Relaxed structures from a DFT study of interstitial C near the interface of nitrided SiO2 on the polar faces of 4H-SiC

They can include metastable forms and reference structures, such as a clean host or a free molecule. Learned potentials proposed many of the starting structures, and made any amorphous part.

A periodic cell (C84H3N13O62Si122, charge +1, net moment 1 μB), relaxed in r2SCAN:
284
Lattice="11.0972 0 0 -0.4268 11.089 0 -0.4669 -0.38 26.8402" pbc="T T T"
C 7.98 0.696 0.546
C 2.011 2.049 0.722
C 3.278 7.286 0.694
C 0.201 7.943 0.679
C 10.117 2.935 0.794
C 6.338 6.519 0.761
N 4.996 1.376 0.919
C 1.207 5.053 0.862
N 8.367 8.784 0.886
N 5.398 9.566 0.864
N 2.44 10.248 0.94
N 10.535 10.968 0.896
N 7.086 3.607 0.964
N 4.184 4.281 0.974
N 9.242 5.823 1.005
Si 9.721 1.132 1.308
Si 6.672 1.901 1.345
Si 5.02 7.854 1.278
Si 1.986 8.55 1.329
Si 10.039 9.286 1.289
Si 7.096 10.005 1.252
Si 1.566 0.319 1.364
Si 3.747 2.585 1.359
Si 0.752 3.328 1.423
Si 8.768 4.135 1.425
Si 5.834 4.776 1.429
Si 2.936 5.512 1.424
Si 8.044 7.076 1.407
Si 4.13 10.757 1.357
Si -0.166 6.247 1.461
C 9.676 1.133 3.212
C 6.702 1.857 3.237
C 4.986 7.774 3.195
C 1.984 8.497 3.227
C 10.119 9.238 3.206
C 7.122 10.029 3.182
C 4.134 10.734 3.246
C 1.57 0.376 3.252
C 3.704 2.591 3.256
C 0.737 3.334 3.29
C 8.823 4.088 3.294
C 5.849 4.83 3.297
C 2.874 5.564 3.292
C -0.126 6.288 3.313
C 7.975 7.058 3.28
Si 8.83 10.487 3.841
Si 6.269 0.142 3.872
Si 3.279 0.87 3.887
Si 0.292 1.605 3.881
Si 8.399 2.354 3.883
Si 5.418 3.091 3.892
Si 2.445 3.83 3.907
Si 10.539 4.562 3.917
Si 7.55 5.33 3.916
Si 4.576 6.064 3.899
Si 1.583 6.788 3.903
Si 9.684 7.54 3.902
Si 6.692 8.299 3.856
Si 3.702 9.008 3.858
Si 0.713 9.739 3.871
C 8.831 10.482 5.749
C 6.27 0.141 5.775
C 3.284 0.876 5.783
C 0.294 1.61 5.774
C 8.406 2.354 5.778
C 5.426 3.096 5.782
C 2.441 3.837 5.792
C 10.543 4.572 5.797
C 7.552 5.327 5.798
C 4.574 6.066 5.788
C 1.581 6.794 5.794
C 9.683 7.54 5.789
C 6.689 8.286 5.765
C 3.704 9.007 5.768
C 0.72 9.739 5.77
Si 1.576 0.373 6.393
Si 9.685 1.112 6.387
Si 6.702 1.862 6.408
Si 3.722 2.603 6.404
Si 0.731 3.338 6.402
Si 8.829 4.087 6.4
Si 5.847 4.827 6.413
Si 2.871 5.566 6.408
Si -0.133 6.307 6.405
Si 7.974 7.053 6.411
Si 4.989 7.787 6.41
Si 2.002 8.516 6.416
Si 10.112 9.261 6.406
Si 7.123 10.001 6.398
Si 4.136 10.732 6.405
C 1.578 0.372 8.275
C 9.684 1.112 8.268
C 6.7 1.87 8.299
C 3.727 2.611 8.284
C 0.73 3.345 8.284
C 8.822 4.097 8.274
C 5.842 4.829 8.303
C 2.871 5.571 8.288
C -0.139 6.317 8.283
C 7.976 7.053 8.305
C 4.986 7.787 8.303
C 1.999 8.52 8.316
C 10.113 9.268 8.302
C 7.121 10.002 8.294
C 4.133 10.735 8.303
Si -0.121 -0.099 8.931
Si 7.982 0.635 8.928
Si 4.993 1.373 8.933
Si 2.03 2.086 8.883
Si 10.089 2.844 8.863
Si 7.128 3.599 8.928
Si 4.14 4.335 8.94
Si 1.159 5.103 8.886
Si 9.263 5.812 8.929
Si 6.268 6.555 8.936
Si 0.287 8.029 8.949
Si 8.407 8.78 8.936
Si 5.416 9.504 8.94
Si 3.283 7.287 8.951
Si 2.426 10.243 8.95
C 2.038 2.08 10.745
C 10.081 2.847 10.713
C 1.158 5.12 10.748
C -0.115 -0.086 10.838
C 7.984 0.645 10.826
C 4.987 1.379 10.828
C 7.134 3.609 10.821
C 4.14 4.341 10.848
C 9.266 5.814 10.832
C 6.269 6.56 10.831
C 8.408 8.792 10.831
C 5.409 9.5 10.84
C 3.273 7.284 10.858
C 0.273 8.03 10.859
C 2.418 10.242 10.863
Si 0.725 3.348 11.152
Si 9.703 1.157 11.438
Si 6.695 1.886 11.436
Si 8.859 4.077 11.437
Si 7.983 7.062 11.437
Si 1.583 0.408 11.504
Si 3.697 2.615 11.457
Si 5.86 4.837 11.466
Si 2.837 5.555 11.486
Si -0.128 6.29 11.492
Si 4.98 7.771 11.485
Si 1.977 8.51 11.489
Si 10.11 9.294 11.479
Si 7.113 10.014 11.455
Si 4.133 10.742 11.462
C 0.73 3.343 12.877
C 9.721 1.185 13.338
C 6.683 1.898 13.304
C 7.992 7.073 13.302
C 7.106 10.025 13.344
C 3.684 2.627 13.364
C 8.898 4.064 13.355
C 5.901 4.85 13.373
C 2.821 5.521 13.424
C -0.132 6.268 13.449
C 4.964 7.748 13.401
C 1.961 8.502 13.374
C 10.104 9.327 13.39
C 4.132 10.73 13.355
C 1.587 0.432 13.495
Si 6.252 0.177 13.947
Si 0.353 1.855 13.904
Si 8.403 2.375 13.93
Si 2.209 3.754 13.891
Si -0.378 4.399 13.906
Si 7.657 5.345 13.92
Si 3.676 9.002 13.932
Si 3.329 0.907 14.007
Si 5.422 3.147 13.965
Si 4.553 5.994 14.022
Si 9.668 7.599 13.965
Si 6.692 8.28 13.973
Si 8.798 10.57 13.954
Si 1.563 6.752 14.091
Si 0.708 9.76 14.076
C 0.732 3.316 15.199
O 7.94 5.458 15.537
H 6.696 8.271 15.454
O 3.638 1.004 15.635
O 8.386 2.21 15.572
O 3.478 8.967 15.556
O 8.547 10.757 15.592
N 6.299 0.433 15.695
N 5.391 3.135 15.723
O 4.583 5.75 15.664
N 9.488 7.789 15.679
N 0.72 9.449 15.824
N 1.633 6.822 15.872
Si 7.922 0.776 16.206
Si 5.066 1.502 16.273
H 0.717 3.295 16.288
Si 2.124 8.469 16.302
Si 8.979 6.323 16.432
Si 4.99 4.537 16.668
O 10.359 5.46 16.697
Si -0.638 8.793 16.707
Si 0.607 6.278 17.183
O 3.763 3.97 17.632
O 6.059 5.139 17.741
O 0.017 7.703 17.732
O 7.894 0.9 17.788
O 8.204 6.736 17.757
O 2.573 8.491 17.832
O 9.737 9.711 17.834
O 4.887 1.594 17.901
Si 6.858 6.311 18.531
Si 3.921 2.694 18.615
O 1.163 5.675 18.606
O 5.967 7.655 18.692
O 0.345 0.641 18.809
O 2.546 2.032 19.107
Si 10.03 10.494 19.213
Si 7.632 0.407 19.297
O 6.072 10.329 19.341
Si 2.488 8.871 19.384
O 2.136 10.453 19.462
Si 1.737 0.741 19.633
Si 5.562 8.82 19.743
O 9.05 -0.14 19.808
O 7.44 5.743 19.923
Si 0.691 6.389 20.029
O 3.974 8.767 19.994
O 10.147 6.225 20.119
O 1.445 7.848 20.1
O 7.372 1.756 20.172
C 4.61 3.394 20.287
O 4.52 4.591 20.416
O -0.367 9.798 20.539
Si 8.821 5.498 20.741
O 8.986 3.868 20.847
O 6.253 8.414 21.139
O 1.362 0.866 21.215
Si 8.022 2.673 21.368
O 1.203 5.655 21.385
Si 0.212 10.62 21.84
Si 5.266 2.627 21.962
O 6.707 3.343 22.077
O 5.483 1.039 22.162
O 8.559 6.095 22.21
O 7.578 10.414 22.158
O 8.796 1.773 22.463
Si 6.61 9.175 22.501
O 10.535 -0.116 22.831
O 1.308 9.872 22.771
Si 8.997 0.259 23.016
O 4.12 3.061 22.973
Si 1.321 5.769 22.989
O 5.301 9.763 23.242
O 2.361 6.918 23.447
O 7.358 8.145 23.448
Si 5.286 0.188 23.544
O 1.897 4.356 23.5
Si 7.727 6.584 23.485
O 6.373 5.709 23.669
O -0.072 6.085 23.735
O 3.724 0.218 23.855
Si 3.202 3.682 24.14
Si 2.04 10.35 24.146
O 8.616 -0.023 24.578
O 4.592 7.348 24.725
O 6.139 0.831 24.778
O 8.643 6.502 24.791
Si 2.989 7.529 24.797
O 4.178 4.735 24.874
Si 5.301 5.895 24.855
O 2.567 9.062 24.94
O 1.507 0.136 25.097
O 2.625 2.56 25.14
Si 10.133 6.029 25.087
O -0.071 2.135 25.203
O 8.262 2.344 25.331
Si 7.601 0.841 25.515
O 9.98 4.45 25.46
Si 1.403 1.639 25.692
Si 9.722 2.894 25.815
O 2.508 6.707 26.12
O -0.296 7.136 26.111
O 6.165 5.896 26.213
H 0.785 4.678 26.612

A periodic cell (C84H3N13O62Si122, charge +2), relaxed in r2SCAN:
284
Lattice="11.0972 0 0 -0.4268 11.089 0 -0.4669 -0.38 26.8402" pbc="T T T"
C 8.031 0.677 0.606
C 2.031 2.038 0.729
C 3.293 7.279 0.696
C 0.218 7.932 0.681
C 10.137 2.921 0.813
C 6.358 6.513 0.77
N 5.019 1.368 0.933
C 1.226 5.043 0.868
N 8.388 8.773 0.897
N 5.423 9.561 0.873
N 2.463 10.24 0.944
N 10.56 10.958 0.91
N 7.106 3.595 0.973
N 4.203 4.271 0.98
N 9.26 5.812 1.013
Si 9.754 1.12 1.344
Si 5.039 7.849 1.281
Si 2.003 8.543 1.332
Si 10.059 9.276 1.298
Si 7.122 9.992 1.275
Si 1.589 0.309 1.372
Si 6.696 1.891 1.361
Si 3.768 2.575 1.366
Si 0.772 3.319 1.432
Si 8.787 4.124 1.435
Si 5.853 4.766 1.433
Si 2.955 5.503 1.427
Si 8.065 7.066 1.417
Si 4.153 10.75 1.364
Si -0.148 6.237 1.466
C 9.701 1.125 3.236
C 5.001 7.767 3.198
C 1.999 8.491 3.229
C 10.136 9.23 3.214
C 7.139 10.018 3.198
C 1.589 0.369 3.26
C 6.721 1.849 3.25
C 3.721 2.584 3.263
C 0.755 3.326 3.298
C 8.84 4.08 3.303
C 5.865 4.822 3.301
C 2.891 5.557 3.295
C -0.11 6.28 3.318
C 7.991 7.05 3.289
C 4.152 10.726 3.253
Si 6.285 0.134 3.881
Si 3.296 0.863 3.893
Si 0.313 1.599 3.895
Si 8.417 2.347 3.895
Si 5.434 3.085 3.898
Si 2.462 3.824 3.912
Si 10.555 4.555 3.922
Si 7.565 5.322 3.921
Si 4.591 6.058 3.901
Si 1.598 6.781 3.905
Si 9.7 7.532 3.908
Si 6.707 8.291 3.864
Si 3.716 9.002 3.862
Si 0.729 9.733 3.877
Si 8.847 10.479 3.853
C 6.282 0.134 5.781
C 3.297 0.87 5.787
C 0.309 1.605 5.783
C 8.42 2.348 5.786
C 5.439 3.091 5.786
C 2.454 3.832 5.795
C 10.556 4.566 5.801
C 7.564 5.321 5.802
C 4.587 6.061 5.789
C 1.593 6.789 5.796
C 9.696 7.534 5.794
C 6.701 8.279 5.771
C 3.716 9.001 5.77
C 0.733 9.733 5.774
C 8.844 10.475 5.758
Si 1.59 0.366 6.399
Si 9.699 1.105 6.393
Si 6.715 1.855 6.412
Si 3.736 2.596 6.406
Si 0.745 3.332 6.406
Si 8.843 4.08 6.404
Si 5.86 4.82 6.415
Si 2.884 5.56 6.409
Si -0.119 6.3 6.408
Si 7.987 7.046 6.414
Si 5.001 7.78 6.412
Si 2.015 8.509 6.419
Si 10.126 9.253 6.412
Si 7.137 9.993 6.403
Si 4.149 10.725 6.408
C 1.585 0.368 8.279
C 9.692 1.108 8.272
C 6.708 1.866 8.301
C 3.734 2.608 8.284
C 0.737 3.342 8.287
C 8.831 4.094 8.276
C 5.85 4.827 8.302
C 2.878 5.568 8.287
C -0.132 6.314 8.286
C 7.984 7.051 8.306
C 4.992 7.785 8.303
C 2.005 8.517 8.317
C 10.12 9.264 8.306
C 7.13 9.999 8.297
C 4.14 10.732 8.304
Si -0.114 -0.104 8.937
Si 7.991 0.631 8.932
Si 5.001 1.369 8.933
Si 2.037 2.081 8.885
Si 10.097 2.839 8.866
Si 7.136 3.595 8.927
Si 4.147 4.332 8.937
Si 1.168 5.099 8.887
Si 9.271 5.808 8.931
Si 6.277 6.552 8.934
Si 8.415 8.775 8.94
Si 5.424 9.501 8.94
Si 3.29 7.284 8.951
Si 0.294 8.025 8.953
Si 2.433 10.238 8.954
C 2.04 2.077 10.744
C 10.082 2.845 10.715
C 1.16 5.119 10.748
C -0.114 -0.088 10.842
C 7.987 0.644 10.827
C 4.99 1.378 10.826
C 7.138 3.607 10.817
C 4.142 4.342 10.839
C 9.267 5.812 10.832
C 6.272 6.562 10.823
C 8.41 8.791 10.833
C 5.413 9.504 10.835
C 3.275 7.285 10.854
C 0.273 8.028 10.86
C 2.42 10.24 10.863
Si 0.725 3.348 11.151
Si 9.703 1.157 11.444
Si 6.698 1.886 11.434
Si 3.697 2.617 11.449
Si 8.86 4.077 11.438
Si 7.983 7.061 11.436
Si 1.581 0.407 11.505
Si 5.862 4.839 11.451
Si 2.838 5.555 11.481
Si -0.129 6.289 11.493
Si 4.982 7.777 11.474
Si 1.976 8.509 11.49
Si 10.109 9.293 11.486
Si 7.114 10.016 11.459
Si 4.135 10.742 11.461
C 0.729 3.342 12.875
C 9.719 1.185 13.345
C 6.683 1.901 13.301
C 3.683 2.631 13.349
C 5.9 4.856 13.346
C 7.988 7.072 13.3
C 7.102 10.029 13.347
C 8.896 4.064 13.355
C 2.823 5.523 13.417
C -0.135 6.265 13.444
C 4.964 7.761 13.38
C 1.957 8.5 13.372
C 10.098 9.324 13.398
C 4.129 10.732 13.352
C 1.582 0.43 13.492
Si 6.246 0.182 13.947
Si 0.35 1.855 13.906
Si 8.4 2.377 13.935
Si 5.421 3.159 13.94
Si 2.209 3.757 13.886
Si -0.381 4.399 13.905
Si 7.648 5.343 13.912
Si 3.671 9.004 13.927
Si 3.321 0.911 13.986
Si 4.56 6.015 13.984
Si 9.661 7.591 13.967
Si 6.689 8.283 13.97
Si 8.792 10.572 13.963
Si 1.559 6.746 14.085
Si 0.704 9.756 14.079
C 0.731 3.319 15.197
O 7.905 5.441 15.534
H 6.681 8.27 15.45
O 3.623 1.028 15.611
O 8.38 2.216 15.578
O 4.637 5.827 15.625
O 3.469 8.957 15.55
O 8.529 10.762 15.6
N 6.283 0.455 15.699
N 5.396 3.17 15.695
N 9.468 7.768 15.68
N 0.711 9.432 15.826
N 1.619 6.8 15.863
Si 7.909 0.786 16.214
Si 5.05 1.538 16.237
H 0.712 3.3 16.286
Si 2.118 8.446 16.295
Si 8.938 6.309 16.436
Si 4.951 4.582 16.605
O 10.321 5.451 16.715
Si 10.448 8.767 16.699
Si 0.588 6.257 17.175
O 3.566 4.052 17.375
O 8.111 6.718 17.735
O 0.015 7.687 17.726
O 7.863 0.904 17.799
O 4.746 1.7 17.844
O 5.921 5.127 17.804
O 2.583 8.441 17.82
O 9.695 9.652 17.827
Si 3.628 2.772 18.336
Si 6.785 6.304 18.549
O 1.148 5.663 18.605
O 5.897 7.647 18.747
O 0.171 0.638 18.79
O 2.301 2.069 18.869
Si 9.945 10.431 19.212
Si 7.581 0.374 19.293
Si 2.429 8.894 19.346
O 5.966 10.353 19.323
O 2.03 10.476 19.311
Si 1.608 0.749 19.517
Si 5.482 8.846 19.762
O 8.514 10.791 19.797
O 7.41 5.724 19.923
C 4.291 3.418 20.013
Si 0.665 6.401 20.013
O 3.892 8.831 20.014
O 10.12 6.236 20.096
O 1.396 7.871 20.078
O 7.397 1.713 20.2
O -0.394 9.805 20.539
O 4.782 2.529 20.678
O 9.025 3.836 20.748
Si 8.816 5.467 20.705
O 1.345 0.89 21.122
O 6.172 8.472 21.165
Si 8.095 2.653 21.336
O 1.187 5.674 21.371
Si 0.22 10.653 21.807
O 6.808 3.386 22.075
O 8.566 5.963 22.211
O 7.61 10.398 22.187
Si 5.474 2.554 22.282
O 5.772 1.015 22.489
O 8.845 1.772 22.459
Si 6.647 9.157 22.528
O 1.353 9.934 22.719
O 10.569 -0.099 22.836
Si 9.024 0.257 23.032
Si 1.344 5.755 22.973
O 4.253 3.077 23.105
O 1.974 4.337 23.423
O 2.383 6.9 23.443
O 7.452 8.085 23.37
O 5.394 9.688 23.404
Si 7.751 6.518 23.469
O 6.357 5.702 23.677
Si 5.365 0.086 23.763
O -0.036 6.035 23.755
O 3.781 0.188 23.876
Si 2.055 10.355 24.126
Si 3.227 3.706 24.192
O 8.627 -0.027 24.592
O 8.657 6.447 24.78
O 4.593 7.365 24.757
Si 2.986 7.524 24.799
O 4.164 4.779 24.939
Si 5.31 5.92 24.882
O 2.54 9.052 24.916
O 6.124 0.719 25.045
O 1.532 0.145 25.078
Si 10.151 6 25.097
O -0.065 2.113 25.213
O 2.623 2.578 25.158
O 8.269 2.318 25.361
O 9.998 4.425 25.482
Si 7.653 0.801 25.605
Si 1.412 1.634 25.703
Si 9.733 2.874 25.835
O 2.497 6.715 26.126
O -0.297 7.124 26.114
O 6.197 5.91 26.221
H 0.802 4.666 26.618

A periodic cell (C84H3N13O62Si122, charge +2), relaxed in r2SCAN:
284
Lattice="11.0972 0 0 -0.4268 11.089 0 -0.4669 -0.38 26.8402" pbc="T T T"
C 7.979 0.698 0.541
C 2.009 2.049 0.718
C 3.273 7.282 0.681
C 0.203 7.94 0.668
C 10.116 2.936 0.789
C 6.335 6.518 0.753
N 4.995 1.377 0.917
C 1.206 5.052 0.859
N 8.368 8.784 0.884
N 5.397 9.568 0.862
N 2.44 10.251 0.939
N 10.534 10.968 0.894
N 7.084 3.607 0.962
N 4.181 4.28 0.973
N 9.24 5.823 1.004
Si 7.096 10.009 1.242
Si 9.718 1.134 1.298
Si 6.672 1.901 1.336
Si 5.02 7.859 1.269
Si 1.985 8.557 1.323
Si 10.038 9.289 1.281
Si 4.131 10.76 1.349
Si 1.565 0.322 1.356
Si 3.744 2.584 1.351
Si 0.75 3.326 1.416
Si 8.766 4.133 1.417
Si 5.831 4.774 1.423
Si 2.934 5.508 1.418
Si 8.044 7.078 1.401
Si -0.167 6.244 1.454
C 1.57 0.376 3.248
C 9.677 1.133 3.207
C 6.702 1.857 3.233
C 4.984 7.773 3.188
C 1.985 8.496 3.22
C 10.12 9.237 3.201
C 7.121 10.028 3.178
C 4.134 10.735 3.243
C 3.704 2.591 3.253
C 0.736 3.333 3.286
C 8.822 4.088 3.29
C 5.847 4.829 3.294
C 2.873 5.563 3.289
C -0.128 6.287 3.309
C 7.973 7.058 3.277
Si 8.828 10.49 3.834
Si 6.268 0.143 3.868
Si 3.277 0.872 3.883
Si 0.29 1.607 3.876
Si 8.397 2.355 3.878
Si 5.416 3.091 3.887
Si 2.443 3.829 3.903
Si 10.537 4.562 3.911
Si 7.548 5.329 3.911
Si 4.573 6.064 3.894
Si 1.581 6.787 3.898
Si 9.683 7.54 3.897
Si 6.691 8.301 3.851
Si 3.701 9.011 3.855
Si 0.711 9.743 3.867
C 8.831 10.481 5.744
C 6.27 0.14 5.772
C 3.284 0.875 5.78
C 0.294 1.608 5.771
C 8.406 2.352 5.774
C 5.426 3.095 5.779
C 2.441 3.836 5.789
C 10.543 4.571 5.793
C 7.551 5.326 5.794
C 4.574 6.066 5.784
C 1.581 6.793 5.791
C 9.682 7.539 5.786
C 6.688 8.285 5.762
C 3.704 9.006 5.765
C 0.721 9.737 5.767
Si 1.577 0.372 6.391
Si 9.686 1.11 6.384
Si 6.703 1.86 6.406
Si 3.724 2.601 6.402
Si 0.732 3.336 6.398
Si 8.83 4.084 6.397
Si 5.848 4.824 6.411
Si 2.872 5.564 6.405
Si -0.131 6.303 6.403
Si 7.975 7.049 6.409
Si 4.99 7.784 6.408
Si 2.003 8.513 6.415
Si 10.113 9.258 6.404
Si 7.124 9.998 6.396
Si 4.138 10.73 6.404
C 1.577 0.372 8.274
C 9.683 1.111 8.265
C 6.699 1.87 8.297
C 3.726 2.611 8.282
C 0.729 3.344 8.281
C 8.821 4.097 8.271
C 5.842 4.829 8.3
C 2.871 5.57 8.286
C -0.141 6.317 8.281
C 7.975 7.053 8.302
C 4.985 7.786 8.301
C 1.998 8.519 8.315
C 10.112 9.268 8.299
C 7.121 10.002 8.292
C 4.132 10.735 8.302
Si -0.121 -0.101 8.933
Si 7.983 0.633 8.929
Si 4.994 1.371 8.934
Si 2.031 2.084 8.885
Si 10.09 2.842 8.862
Si 7.129 3.598 8.929
Si 4.141 4.333 8.941
Si 1.161 5.101 8.887
Si 9.264 5.81 8.93
Si 6.269 6.553 8.937
Si 8.408 8.777 8.937
Si 5.417 9.501 8.941
Si 3.284 7.285 8.953
Si 0.288 8.027 8.951
Si 2.427 10.241 8.953
C 2.038 2.079 10.745
C 10.079 2.847 10.711
C 1.157 5.121 10.747
C -0.115 -0.086 10.838
C 7.983 0.645 10.825
C 4.986 1.379 10.827
C 7.133 3.609 10.82
C 4.139 4.342 10.847
C 9.265 5.814 10.831
C 6.268 6.561 10.829
C 8.408 8.792 10.829
C 5.408 9.5 10.839
C 3.272 7.284 10.857
C 0.271 8.03 10.858
C 2.417 10.242 10.862
Si 0.72 3.352 11.154
Si 9.7 1.159 11.443
Si 6.693 1.889 11.441
Si 8.857 4.08 11.442
Si 7.98 7.064 11.441
Si 1.58 0.41 11.511
Si 3.694 2.617 11.463
Si 5.857 4.839 11.471
Si 2.833 5.557 11.492
Si -0.131 6.292 11.498
Si 4.977 7.772 11.491
Si 1.973 8.511 11.494
Si 10.108 9.296 11.485
Si 7.111 10.016 11.461
Si 4.131 10.744 11.468
C 0.731 3.34 12.877
C 9.721 1.185 13.339
C 6.683 1.898 13.305
C 7.992 7.074 13.302
C 7.105 10.025 13.345
C 3.685 2.628 13.364
C 8.899 4.063 13.355
C 5.902 4.85 13.373
C 2.82 5.521 13.425
C -0.132 6.266 13.449
C 4.964 7.748 13.402
C 1.96 8.502 13.373
C 10.104 9.327 13.39
C 4.132 10.731 13.355
C 1.587 0.431 13.495
Si 0.351 1.855 13.91
Si 8.401 2.376 13.937
Si 2.207 3.755 13.897
Si -0.379 4.399 13.914
Si 7.656 5.346 13.925
Si 3.674 9.003 13.937
Si 6.25 0.178 13.956
Si 3.327 0.908 14.014
Si 5.421 3.149 13.974
Si 4.552 5.995 14.03
Si 9.666 7.6 13.972
Si 6.691 8.28 13.979
Si 8.796 10.57 13.96
Si 1.562 6.754 14.099
Si 0.707 9.759 14.084
C 0.73 3.316 15.201
O 7.941 5.458 15.537
H 6.693 8.271 15.459
O 3.638 1.005 15.637
O 8.386 2.21 15.574
O 3.476 8.969 15.557
O 8.545 10.758 15.593
N 6.298 0.436 15.698
N 5.391 3.137 15.726
O 4.581 5.748 15.666
N 9.485 7.791 15.681
N 0.719 9.447 15.825
N 1.634 6.822 15.872
Si 7.92 0.777 16.216
Si 5.064 1.504 16.282
H 0.714 3.294 16.29
Si 2.125 8.47 16.311
Si 8.979 6.323 16.438
Si 4.99 4.539 16.678
O 10.363 5.46 16.687
Si 10.457 8.794 16.713
Si 0.608 6.275 17.186
O 3.762 3.969 17.633
O 6.062 5.142 17.741
O 0.018 7.702 17.73
O 7.89 0.901 17.794
O 8.205 6.735 17.76
O 2.575 8.489 17.836
O 9.736 9.714 17.835
O 4.886 1.596 17.906
Si 6.86 6.313 18.539
Si 3.92 2.697 18.626
O 1.164 5.672 18.605
O 5.969 7.657 18.694
O 0.346 0.64 18.811
O 2.545 2.032 19.11
Si 10.03 10.494 19.217
Si 7.631 0.407 19.306
O 6.071 10.33 19.346
Si 2.49 8.87 19.391
O 2.136 10.451 19.462
Si 1.738 0.74 19.636
Si 5.562 8.82 19.748
O 9.05 -0.142 19.81
O 7.444 5.744 19.928
Si 0.694 6.385 20.031
O 3.975 8.766 19.999
O 10.152 6.223 20.119
O 1.446 7.845 20.101
O 7.374 1.758 20.178
C 4.615 3.403 20.291
O 4.533 4.6 20.42
O -0.366 9.794 20.538
Si 8.825 5.499 20.745
O 8.989 3.87 20.854
O 6.255 8.412 21.142
O 1.362 0.861 21.218
Si 8.026 2.675 21.374
O 1.21 5.648 21.383
Si 0.213 10.614 21.84
Si 5.27 2.627 21.961
O 6.712 3.34 22.087
O 5.479 1.038 22.161
O 8.566 6.102 22.212
O 7.573 10.419 22.16
O 8.804 1.773 22.467
Si 6.608 9.176 22.503
O 10.536 -0.126 22.833
O 1.309 9.866 22.772
Si 9 0.258 23.013
O 4.127 3.061 22.98
Si 1.33 5.766 22.985
O 5.297 9.761 23.245
O 2.373 6.914 23.444
Si 5.283 0.188 23.54
O 1.901 4.355 23.508
Si 7.731 6.591 23.483
O 7.358 8.15 23.455
O 6.377 5.713 23.671
O -0.062 6.09 23.734
O 3.722 0.217 23.862
Si 3.208 3.681 24.142
Si 2.039 10.347 24.145
O 8.62 -0.02 24.579
O 4.594 7.348 24.747
O 6.136 0.831 24.778
O 8.648 6.51 24.793
Si 2.992 7.531 24.791
O 4.181 4.736 24.883
Si 5.305 5.894 24.853
O 2.561 9.059 24.947
O 1.505 0.132 25.101
O 2.63 2.562 25.147
Si 10.137 6.031 25.076
O -0.07 2.137 25.2
O 8.258 2.35 25.331
Si 7.599 0.845 25.504
O 9.983 4.454 25.462
Si 1.404 1.639 25.683
Si 9.721 2.897 25.805
O 2.503 6.704 26.119
O -0.29 7.14 26.108
O 6.172 5.894 26.214
H 0.784 4.675 26.609
